[PBE0] MoW3O12 in Cm (remark: doubtful: the cell and its end members may not have kept one structure): ΔE_mix vs. P-421m WO3 and P-421m MoO3 = 1.989 meV per atom